Simulation summary

compound & symmetry & case & functional & remark & result \\
\hline
titanite (calcium titanium silicate) & C2/c & V_Ca⁰, relative to the pure elements, supercell of 32 atoms & MACE-MPA-0+D3(BJ) (machine-learned potential) & - & E_form 9.2 eV \\
HfSSe & C2/m & sheet, 3 layers & PET-OMat-S+D3(BJ) (machine-learned potential) & - & cleaving energy 0.4 J/m² \\
L12 trinickel aluminide (111) surface & - & slab thickness = 8.1 Å & DFT (r2SCAN) & doubtful & work function Φ 4.8 eV \\
intermetallic Fe2CoNi & Cm & - & EAM (force field) & - & cell volume per atom 11 Å³/atom \\
zinc-blende gallium antimonide (110) surface & F-43m & slab thickness = 17.3 Å & DFT-LDA & doubtful: it includes the strain energy of another functional's geometry & γ_surf 0.7 J/m² \\
SnSi5C6 & P3m1 & - & DFT (PBE) & - & cell length a 3.181 Å; lattice parameter c 15.70 Å \\
Sb2STe2 & - & sheet & HSEsol & doubtful & electron affinity (EA) 4.8 eV \\
tungsten titanium oxide (WTi3O8) & Cmmm & V_Ti⁰ (site 1 of 2), relative to the pure elements, supercell of 24 atoms & DFT (PBE) & - & E_form 4.6 eV \\